Computed values

RhAl<sub>3</sub>(0001) surface (space group #194), 15.5 Å film / r²SCAN+rVV10 / density of states within about 0.2 eV of the Fermi level: 0.445 states/eV per atom
Au<sub>2</sub>AgZn(110) surface (space group #123), 8.3 Å film / r2SCAN (remark: doubtful) / density of states within about 0.2 eV of the Fermi level: 0.292 states/eV per atom
Mn<sub>5</sub>Si (space group #123) / LDA / density of states within about 0.2 eV of the Fermi level: 1.587 states/eV per atom / largest spin moment on one atom: 0.000 μB
Ca<sub>4</sub>PtAu(001) surface (space group #15), 10.9 Å film / HSE06 / density of states within about 0.2 eV of the Fermi level: 0.536 states/eV per atom
Mg<sub>2</sub>Rh<sub>3</sub>Si(010) surface (space group #65), 12.7 Å film / HSE06 / density of states within about 0.2 eV of the Fermi level: 0.245 states/eV per atom
Hf<sub>6</sub>MoAl (space group #139) / r²SCAN+rVV10+SOC / density of states within about 0.2 eV of the Fermi level: 0.771 states/eV per atom
HfTe (space group P-6m2), (11-20) surface, 9.2 Å film / TM / density of states within about 0.2 eV of the Fermi level: 0.602 states/eV per atom
HfZrAg<sub>2</sub>, (110) surface slab, about 7 Å thick / HSE06 / density of states within about 0.2 eV of the Fermi level: 0.613 states/eV per atom
ZrTiGeSi<sub>3</sub>(100) surface (space group #5), 6.5 Å film / r2SCAN / density of states within about 0.2 eV of the Fermi level: 0.548 states/eV per atom
Sc<sub>3</sub>SeS<sub>2</sub>(001) surface (space group #71), 5.6 Å film / r²SCAN+SOC / density of states within about 0.2 eV of the Fermi level: 0.856 states/eV per atom
Nb3Pd2 (space group I4/mmm), (101) surface, 5.5 Å film / optB88-vdW / density of states within about 0.2 eV of the Fermi level: 1.105 states/eV per atom
CaScB<sub>4</sub>(11-20) surface (space group #191), 9.5 Å film / HSE06 / density of states within about 0.2 eV of the Fermi level: 0.179 states/eV per atom
TiTa<sub>2</sub>Ge<sub>6</sub>, (001) surface slab, about 14 Å thick ({0001} on the underlying hexagonal axes), with Nb for the outermost Ta / r2SCAN / density of states within about 0.2 eV of the Fermi level: 0.647 states/eV per atom
Ti3NbFe2 (space group P4/mmm), (110) surface, 10.4 Å film / r2SCAN / density of states within about 0.2 eV of the Fermi level: 0.732 states/eV per atom
WPt<sub>2</sub>(001) surface (space group #63), 9.0 Å film / r²SCAN+SOC / density of states within about 0.2 eV of the Fermi level: 0.691 states/eV per atom
VCu<sub>2</sub> (space group #191) / rev-vdW-DF2 / density of states within about 0.2 eV of the Fermi level: 0.397 states/eV per atom / mean Fermi velocity: 3.743 10⁵ m/s
MgScRhZn(110) surface (space group #216), 11.3 Å film / PBEsol / density of states within about 0.2 eV of the Fermi level: 0.718 states/eV per atom
Ca<sub>3</sub>RhIn<sub>3</sub>Ge<sub>2</sub>(10-10) surface (space group #189), 12.7 Å film / r2SCAN / density of states within about 0.2 eV of the Fermi level: 0.616 states/eV per atom
TaCu(001) surface (space group #129), 15.1 Å film / r2SCAN / density of states within about 0.2 eV of the Fermi level: 1.010 states/eV per atom
V<sub>2</sub>MoRu<sub>3</sub>(101) surface (space group #123), 11.1 Å film / r2SCAN / density of states within about 0.2 eV of the Fermi level: 0.617 states/eV per atom / spin polarisation near the Fermi level: 4.43 % / largest spin moment on one atom: 1.798 μB
Ba<sub>2</sub>Pt<sub>3</sub>Zn<sub>6</sub>(10-10) surface (space group #189), 20.3 Å film / PBEsol / density of states within about 0.2 eV of the Fermi level: 0.423 states/eV per atom
MgAgBi(110) surface (space group #216), 16.4 Å film / LDA / density of states within about 0.2 eV of the Fermi level: 0.220 states/eV per atom
Ag<sub>2</sub>Al(010) surface (space group #11), 6.0 Å film / r²SCAN+SOC / density of states within about 0.2 eV of the Fermi level: 0.285 states/eV per atom
C14 TiCr<sub>2</sub>(10-10) surface, 4.2 Å film / HSE06 / density of states within about 0.2 eV of the Fermi level: 0.821 states/eV per atom